DFT results

P diffusion along the fcc Rh Σ3[1-10](112) STGB by DFT (r2SCAN) (remark: this method missed its lab check) => ΔE_seg (reference: most stable solute site in bulk Rh, negative = segregation favored) -1.41 eV
α-quartz GeO2 in P3121, interstitial H next to interstitial H, charge 0, C2 symmetry, local vibrational mode: the 2nd highest of 5, a rattling of H2 mixed with its rotation, which is far from harmonic, in a phonon gap by DFT (r2SCAN) (remark: its lab check passed, but had no case like this) => harmonic vibrational wavenumber 770 cm^-1
reaction AlH3(N(CH3)3)* → AlH2(N(CH3)3)* + H* on Al-terminated Al3Ti(110) precovered with 17.9 Ti per nm², A = 1.4 nm² by r2SCAN+rVV10//rev-vdW-DF2 (remark: the same calculation in rev-vdW-DF2 missed its lab check on clean surfaces' barriers; the surface itself rearranges; the program warned about an electronic state; the top lies below the separated reactants or products) => ETS relative to the gas-phase reactant -4.56 eV, ΔEa,app (covered − clean), with gas-phase reference states -2.94 eV
zirconium carbide (ZrC) in #225, point defect V_Zr^× by RPBE on r2SCAN geometries (remark: not checked against measurements; a lower resting form isn't counted; the vacancy reconstructs) => E_form vs. elemental bulk Zr 7.50 eV